DFT results

Crystal; Case; Functional; Remark; ⟨d⟩ of the stretching bonds [angstrom]
amorphous SiO2 surface with 4.1 OH groups per nm²; "band of the Hf-O stretch of O bonded to C and Hf (mixed with the O-C stretch of CH3 bonded to O; one mode per cell) at the reacting site after the step O-H* + O-Hf(OMe)3* → (O)2Hf(OMe)2* + MeOH (earlier: Hf(OMe)4 monomer binds at O-H and loses OMe as MeOH), cell area 1.5 nm²"; PBEsol; "one small patch, and a learned potential made the glass; the product may have lower forms"; 1.894